First-principles data

1. Rh2NiAg3 (C2/m): MACE-MPA-0 (machine-learned potential) formation energy from the elements 0.25 eV atom⁻¹
2. Au2ScInS4 (P222_1, #17): DFT (r2SCAN) formation energy from the elements -0.79 eV atom⁻¹
3. MnIrCoSn (F-43m): RPA@PBEsol (remark: doubtful: it includes the strain energy of another functional's geometry) formation energy from the elements -0.25 eV atom⁻¹
4. NbAg2 (P6/mmm, #191): DFT (LDA) formation energy from the elements 0.15 eV atom⁻¹